compound  space group  case  functional  remark  result  measured
HfZrVN3  P-3m1, trigonal  Ti incorporated on the Zr sublattice, x_Ti = 16.7%  DFT-PBE  doubtful: the cells may differ in a second way, such as a distortion that only some of them made, so their differences needn't come from the stated change  near-Fermi-level density of states (DOS, window half-width ≈ 0.4 eV) 0.473 states/eV per atom  -
rock salt indium(III) nitride  Fm-3m, cubic  (110) surface, 8.2 Å thick film  DFT-PBEsol  -  surface energy σ 1.71 J m⁻²  -
ordered Sn0.5Si0.5O2  Pmn2_1, orthorhombic  -  rigid-ion Morse (force field)  -  atomic volume 10.1 Å³/atom  -
GeAlAsSe  P4/mmm, tetragonal  neutral antisite As on the Ge sublattice, 32 atoms per supercell, pure elements as reference  DFT (LDA)  doubtful: it includes the strain energy of another functional's geometry  energy of formation 0.46 eV  -
BeCd2SSe2  Imm2, orthorhombic  (010) surface, 12.3 Å thick film  HSE06@PBE  -  electron affinity (EA) 3.82 eV  -
Sr2MoRuO6  I4/m, tetragonal  (100) surface, 8.4 Å thick film  DFT-PBE  -  electron affinity (EA) 3.90 eV  -
YScInN3  Imm2  (100) surface, 10.0 Å film  PBE+rVV10L  -  calculated VBM–CBM gap 0.00 eV  -
zinc blende gallium(III) arsenide  -  (110) surface, 18.3 Å thick film  DFT (LDA)  -  valence band maximum below the vacuum level 4.94 eV  ionisation energy 5.4 eV (single crystal, (110) face, cleaved surface, photoelectric yield spectra)
TaW  Cmme, orthorhombic  (110) surface, 6.6 Å thick film  DFT-r2SCAN  -  workfunction 3.98 eV  -
ordered InSe0.5S0.5  R3m, rhombohedral  As incorporated on the S sublattice, 1-in-7 replacement  revPBE+D3(BJ)  -  calculated largest energy gap near the Fermi level 0.260 eV; calculated E_gap (HOMO-LUMO) 0.000 eV  -
Rb3TaO8  I-42m, tetragonal  F incorporated on the O sublattice (site 1 of 2), 1-in-16 replacement  revTPSS  -  total magnetization of the cell 1 μB; largest atomic spin magnetic moment 0.261 μB  -
ThPt2Si2  P4/nmm, tetragonal  -  r2SCAN+SOC  doubtful: it includes the strain energy of another functional's geometry  heat of formation -1.18 eV/atom  -
indium(II) telluride  R3m, rhombohedral  freestanding sheet, thickness 1 layer  PBE+D3(BJ)  -  electron affinity (EA) 3.87 eV  -
L10 iron palladium  -  (110) surface, 3.8 Å thick film  DFT-PBE  -  workfunction 4.65 eV  -
Li2TaSbO6  R3  neutral Sb vacancy, 40-atom cell  AM05  -  total magnetization of the cell 5 μB; largest atomic spin magnetic moment 0.879 μB  -
In2AlN3  P3m1  -  DFT-HSE06  -  calculated largest energy gap near the Fermi level 1.381 eV; calculated E_gap (HOMO-LUMO) 1.381 eV  -
Si2CGe  R3m, rhombohedral  (11-20) surface, 8.5 Å thick film  DFT-PBEsol  -  workfunction 4.54 eV  -
molybdenum(IV) sulfide  -  P incorporated on the S sublattice in a sheet, 1-in-24 replacement  DFT-PBEsol  doubtful  workfunction 5.88 eV  -
scandium monogermanide  Cmcm, orthorhombic  (110) surface, 11.1 Å thick film  DFT (LDA)  -  near-Fermi-level density of states (DOS, window half-width ≈ 0.2 eV) 0.557 states/eV per atom  -
potassium bromide  Pm-3m, cubic  -  HSE06@PBE  -  calculated VBM–CBM gap 4.95 eV  KBr (Fm-3m): band gap 7.4 eV
SnSiGe2  Pmm2  neutral Si vacancy, 32-atom cell  WC  -  calculated E_gap (HOMO-LUMO) 0.000 eV  -
arsenic(III) selenide  C2/m, monoclinic  freestanding sheet, 2-layer  HSE06@PBE  -  electron affinity (EA) 4.21 eV  -
BaLiAgGeSe4  I-4, tetragonal  -  MACE-MPA-0 (machine-learned potential)  -  Voigt–Reuss–Hill shear modulus 14.85 GPa; Young's modulus E in the Hill approximation 38.71 GPa; highest phonon frequency at q = 0 for the cell used in the calculation 297.7 1/cm; mixing enthalpy with respect to I222 BaAg2GeSe4 and I222 BaLi2GeSe4 -2.350 meV per atom; Hill-averaged Poisson ratio 0.303; longitudinal sound speed in the polycrystalline material 3.253 km s⁻¹  -
LaMn2Ir2As12  C2/m, monoclinic  -  DFT-PBE  -  heat of formation -0.46 eV/atom  -